the reaction Ir(EtCp)(chd)(g) + 39/4 O2(g) → Ir(s) + C6H6(g) + 7 CO2(g) + 11/2 H2O(g) (chd: 1,3-cyclohexadiene) was studied in optB88-vdW//rev-vdW-DF2 (remark: this method missed its lab check, putting depositions too far uphill), where its electronic reaction energy equals -41.32 eV, its reaction free energy with each gas at 1 bar (200 °C) equals -42.90 eV, its reaction free energy with each gas at 1 bar (300 °C) equals -43.26 eV and its reaction free energy with each gas at 1 bar (400 °C) equals -43.64 eV.

a 4-atom Rh cluster on hydroxylated monoclinic HfO2(-111), with 2.3 terminal OH and 2.3 bridging OH per nm² was studied in r2SCAN+rVV10 (remark: this method missed its lab check; reactions weren't searched for, so a lower one may exist), where its energy of a form that breaks surface bonds, relative to the lowest intact form equals -0.24 eV.